Simulation summary

1. substitutional Ru (Ni site) at the (011) twin boundary of NiSi in the MnP structure, 3.01 solute atoms per nm²: r²SCAN smallest distance between an ruthenium atom and any silicon atom 2.27 Å, smallest distance between an ruthenium atom and any nickel atom 2.65 Å, Ru solute Bader net charge -1.08 e, solute-induced expansion normal to the boundary (relative to the clean boundary) 0.03 Å